DFT results

| formula | space group | system | functional | result |
|---|---|---|---|---|
| triclinic calcium tungsten molybdenum oxide Ca6WMoO12 | P-1, #2 | - | HSE06 hybrid DFT | calculated least direct gap 4.13 eV |
| rhombohedral Rb2Lu3AsS4 | R-3m, #166 | - | r2SCAN meta-GGA | energy to give off solid S 4.15 eV per atom; mass that the first step gives off as S 3.6 % |
| cubic barium technetium oxide BaTcO3 | Pm-3m, #221 | - | r2SCAN meta-GGA | largest atomic moment 1.49 μB; magnetisation 0.00 T; lead of parallel spins over the best other order -411 meV per magnetic atom |
| trigonal MgGa2Te2Cl2 | P3m1, #156 | - | r2SCAN+rVV10 | magnetic moment 0.0 μB/atom |
| TlSr2RuO6 | C2/m | - | r2SCAN meta-GGA | largest atomic moment 1.59 μB; magnetisation 0.00 T; lead of parallel spins over the best other order -12 meV per magnetic atom |
| monoclinic cesium rubidium manganese oxide Cs2RbMnO4 | P21/m, #11 | - | a search for the first decomposition (r2SCAN+U), in part estimated by learned potentials | energy to give off O2 5.58 eV per molecule; mass that the first step gives off as O2 3.4 % |
| CoNiAs | P4/nmm | no spin | r2SCAN meta-GGA | formation energy -0.1 eV/atom |
| orthorhombic EuB2O3F2 | Pmn21, #31 | - | r2SCAN meta-GGA | density 4.89 g/cm³; energy above competing phases 109 meV/atom; cohesive energy 6.17 eV/atom |